formula	symmetry	case	theory	remark	surface energy γ [J/m^2]
orthorhombic ordered Cd₀.₂Zn₀.₈S(100) surface	Imm2	5.8 Å thick	PET-MAD-S 1.6 (machine-learned potential)	-	0.5
rhombohedral BaPd₂Ga(112̄0) surface	R3̄m	4.4 Å thick	hybrid DFT (HSE06)	doubtful: it includes the strain energy of another functional's geometry	0.8
hexagonal magnesium carbodiimide(112̄0) surface	P6₃/mmc	4.9 Å thick	hybrid DFT (HSE06)	-	0.8
cubic DyAl(110) surface	Pm3̄m	5.0 Å thick	DFT (r2SCAN)	-	0.7
orthorhombic Mn₂Fe₂Co(010) surface	Fmmm	5.9 Å thick	hybrid DFT (HSE06)	doubtful: it includes the strain energy of another functional's geometry	1.8
hexagonal Sc₂PdGa₃(101̄0) surface	P6₃/mmc	4.6 Å thick	PET-OMat-S (machine-learned potential)	-	1.1
monoclinic InGaAl₂P₂Sb₂(010) surface	Cm	10.4 Å thick	DFT (PBEsol)	-	0.5
rhombohedral CsAcS₂(112̄0) surface	R3̄m	8.9 Å thick	r2SCAN+rVV10	-	0.7